Simulation summary

[DFT (r2SCAN)] Nb4GaAlC2 in P-6m2: ω_p = 4.58 eV, √⟨v_F²⟩ = 5.25 ×10⁵ m/s, resistivity–mean free path product (ρλ) = 13.6 ×10⁻¹⁶ Ω m², ω_p,min = 2.41 eV, plasma frequency along the direction where it is highest = 5.34 eV, electrical resistivity times electron mean free path (ρ·λ) for transport along the best axis = 10.2 ×10⁻¹⁶ Ω m²
[r2SCAN+rVV10] La4IrTeSe2 in P2/m: ω_p = 2.31 eV, √⟨v_F²⟩ = 3.19 ×10⁵ m/s, resistivity–mean free path product (ρλ) = 31.7 ×10⁻¹⁶ Ω m², ω_p,min = 1.72 eV, plasma frequency along the direction where it is highest = 2.85 eV, electrical resistivity times electron mean free path (ρ·λ) for transport along the best axis = 21.9 ×10⁻¹⁶ Ω m²
[DFT (r2SCAN)] LaNiCu in Pmma: ω_p = 3.60 eV, √⟨v_F²⟩ = 3.80 ×10⁵ m/s, resistivity–mean free path product (ρλ) = 15.8 ×10⁻¹⁶ Ω m², ω_p,min = 2.92 eV, plasma frequency along the direction where it is highest = 3.99 eV, electrical resistivity times electron mean free path (ρ·λ) for transport along the best axis = 13.0 ×10⁻¹⁶ Ω m²
[DFT (r2SCAN)] AgCu2La5 in I4/mcm: ω_p = 1.86 eV, √⟨v_F²⟩ = 1.92 ×10⁵ m/s, resistivity–mean free path product (ρλ) = 30.0 ×10⁻¹⁶ Ω m², ω_p,min = 1.77 eV, plasma frequency along the direction where it is highest = 1.90 eV, electrical resistivity times electron mean free path (ρ·λ) for transport along the best axis = 29.1 ×10⁻¹⁶ Ω m²
[DFT (r2SCAN)] SnAu4Sb3 in Pm-3m: ω_p = 9.11 eV, √⟨v_F²⟩ = 13.2 ×10⁵ m/s, resistivity–mean free path product (ρλ) = 8.10 ×10⁻¹⁶ Ω m²
[r2SCAN+rVV10] Bi3PtSr in Pmn21: ω_p = 3.55 eV, √⟨v_F²⟩ = 5.62 ×10⁵ m/s, resistivity–mean free path product (ρλ) = 24.7 ×10⁻¹⁶ Ω m², ω_p,min = 3.30 eV, plasma frequency along the direction where it is highest = 3.77 eV, electrical resistivity times electron mean free path (ρ·λ) for transport along the best axis = 23.7 ×10⁻¹⁶ Ω m²
[DFT (r2SCAN)] MoAs2 in C2/m: ω_p = 2.79 eV, √⟨v_F²⟩ = 4.01 ×10⁵ m/s, resistivity–mean free path product (ρλ) = 27.0 ×10⁻¹⁶ Ω m², ω_p,min = 1.91 eV, plasma frequency along the direction where it is highest = 3.78 eV, electrical resistivity times electron mean free path (ρ·λ) for transport along the best axis = 16.0 ×10⁻¹⁶ Ω m²
[DFT (r2SCAN)] TiMn3Co4 in Im-3m: ω_p = 4.18 eV, √⟨v_F²⟩ = 4.05 ×10⁵ m/s, resistivity–mean free path product (ρλ) = 12.5 ×10⁻¹⁶ Ω m², spin polarization P of the electric current = 78 %
[DFT (r2SCAN)] Pt8W in I4/mmm: ω_p = 5.29 eV, √⟨v_F²⟩ = 4.39 ×10⁵ m/s, resistivity–mean free path product (ρλ) = 8.80 ×10⁻¹⁶ Ω m², ω_p,min = 5.19 eV, plasma frequency along the direction where it is highest = 5.49 eV, electrical resistivity times electron mean free path (ρ·λ) for transport along the best axis = 8.12 ×10⁻¹⁶ Ω m²
[DFT (r2SCAN)] PdNi4La2Si3 in P-4m2: ω_p = 4.01 eV, √⟨v_F²⟩ = 3.82 ×10⁵ m/s, resistivity–mean free path product (ρλ) = 12.6 ×10⁻¹⁶ Ω m², ω_p,min = 2.27 eV, plasma frequency along the direction where it is highest = 4.65 eV, electrical resistivity times electron mean free path (ρ·λ) for transport along the best axis = 9.47 ×10⁻¹⁶ Ω m²
[DFT (r2SCAN)] LaYCo2Sn2C in Cm: ω_p = 3.34 eV, √⟨v_F²⟩ = 3.90 ×10⁵ m/s, resistivity–mean free path product (ρλ) = 18.4 ×10⁻¹⁶ Ω m², ω_p,min = 2.56 eV, plasma frequency along the direction where it is highest = 3.75 eV, electrical resistivity times electron mean free path (ρ·λ) for transport along the best axis = 15.1 ×10⁻¹⁶ Ω m²
[DFT (r2SCAN)] Rh5BaAs3 in Cmcm: ω_p = 1.95 eV, √⟨v_F²⟩ = 2.42 ×10⁵ m/s, resistivity–mean free path product (ρλ) = 33.8 ×10⁻¹⁶ Ω m², ω_p,min = 1.76 eV, plasma frequency along the direction where it is highest = 2.20 eV, electrical resistivity times electron mean free path (ρ·λ) for transport along the best axis = 28.7 ×10⁻¹⁶ Ω m²
[DFT (r2SCAN)] Sr2AuO3 in Immm: ω_p = 3.34 eV, √⟨v_F²⟩ = 9.78 ×10⁵ m/s, resistivity–mean free path product (ρλ) = 43.0 ×10⁻¹⁶ Ω m², ω_p,min = 0.08 eV, plasma frequency along the direction where it is highest = 5.78 eV, electrical resistivity times electron mean free path (ρ·λ) for transport along the best axis = 14.4 ×10⁻¹⁶ Ω m²
[r2SCAN+rVV10] LaCaTe2 in P4/mmm: ω_p = 3.82 eV, √⟨v_F²⟩ = 7.11 ×10⁵ m/s, resistivity–mean free path product (ρλ) = 24.3 ×10⁻¹⁶ Ω m², ω_p,min = 3.76 eV, plasma frequency along the direction where it is highest = 3.85 eV, electrical resistivity times electron mean free path (ρ·λ) for transport along the best axis = 23.9 ×10⁻¹⁶ Ω m²
[DFT (r2SCAN)] Ir6Pa2B in Fm-3m: ω_p = 3.31 eV, √⟨v_F²⟩ = 3.64 ×10⁵ m/s, resistivity–mean free path product (ρλ) = 17.7 ×10⁻¹⁶ Ω m²
[DFT (r2SCAN)] La4Ni2GaGe4 in C2/m: ω_p = 2.25 eV, √⟨v_F²⟩ = 3.02 ×10⁵ m/s, resistivity–mean free path product (ρλ) = 32.0 ×10⁻¹⁶ Ω m², ω_p,min = 1.83 eV, plasma frequency along the direction where it is highest = 2.76 eV, electrical resistivity times electron mean free path (ρ·λ) for transport along the best axis = 23.2 ×10⁻¹⁶ Ω m²
[DFT (r2SCAN)] TaVPdAu in P4mm: ω_p = 1.92 eV, √⟨v_F²⟩ = 2.45 ×10⁵ m/s, resistivity–mean free path product (ρλ) = 36.9 ×10⁻¹⁶ Ω m², ω_p,min = 1.50 eV, plasma frequency along the direction where it is highest = 2.10 eV, electrical resistivity times electron mean free path (ρ·λ) for transport along the best axis = 31.3 ×10⁻¹⁶ Ω m²
[DFT (r2SCAN)] Ir3PtB3 in R-3: ω_p = 3.41 eV, √⟨v_F²⟩ = 4.52 ×10⁵ m/s, resistivity–mean free path product (ρλ) = 20.5 ×10⁻¹⁶ Ω m², ω_p,min = 2.31 eV, plasma frequency along the direction where it is highest = 3.85 eV, electrical resistivity times electron mean free path (ρ·λ) for transport along the best axis = 16.3 ×10⁻¹⁶ Ω m²
[r2SCAN+rVV10] Sn2MnCuTe5 in Cmc21: ω_p = 2.32 eV, √⟨v_F²⟩ = 3.43 ×10⁵ m/s, resistivity–mean free path product (ρλ) = 33.5 ×10⁻¹⁶ Ω m², ω_p,min = 1.81 eV, plasma frequency along the direction where it is highest = 3.00 eV, electrical resistivity times electron mean free path (ρ·λ) for transport along the best axis = 20.1 ×10⁻¹⁶ Ω m²
[DFT (r2SCAN)] WTi5C6 in C2/m: ω_p = 4.78 eV, √⟨v_F²⟩ = 5.55 ×10⁵ m/s, resistivity–mean free path product (ρλ) = 12.5 ×10⁻¹⁶ Ω m², ω_p,min = 4.48 eV, plasma frequency along the direction where it is highest = 5.08 eV, electrical resistivity times electron mean free path (ρ·λ) for transport along the best axis = 11.2 ×10⁻¹⁶ Ω m²
[DFT (r2SCAN)] Pt6Ru3La14 in P3m1: ω_p = 1.55 eV, √⟨v_F²⟩ = 1.74 ×10⁵ m/s, resistivity–mean free path product (ρλ) = 38.4 ×10⁻¹⁶ Ω m², ω_p,min = 1.49 eV, plasma frequency along the direction where it is highest = 1.65 eV, electrical resistivity times electron mean free path (ρ·λ) for transport along the best axis = 34.3 ×10⁻¹⁶ Ω m²
[DFT (r2SCAN)] Ir2RhRuLa6 in R3: ω_p = 2.63 eV, √⟨v_F²⟩ = 3.92 ×10⁵ m/s, resistivity–mean free path product (ρλ) = 29.7 ×10⁻¹⁶ Ω m², ω_p,min = 2.49 eV, plasma frequency along the direction where it is highest = 2.87 eV, electrical resistivity times electron mean free path (ρ·λ) for transport along the best axis = 26.0 ×10⁻¹⁶ Ω m²
[DFT (r2SCAN)] HfPt5Ge in P4/mmm: ω_p = 2.93 eV, √⟨v_F²⟩ = 6.91 ×10⁵ m/s, resistivity–mean free path product (ρλ) = 45.9 ×10⁻¹⁶ Ω m², ω_p,min = 2.84 eV, plasma frequency along the direction where it is highest = 3.09 eV, electrical resistivity times electron mean free path (ρ·λ) for transport along the best axis = 37.8 ×10⁻¹⁶ Ω m²
[DFT (r2SCAN)] Ga2Ni3Sc in P6/mmm: ω_p = 5.19 eV, √⟨v_F²⟩ = 5.47 ×10⁵ m/s, resistivity–mean free path product (ρλ) = 10.6 ×10⁻¹⁶ Ω m², ω_p,min = 3.53 eV, plasma frequency along the direction where it is highest = 7.47 eV, electrical resistivity times electron mean free path (ρ·λ) for transport along the best axis = 5.73 ×10⁻¹⁶ Ω m²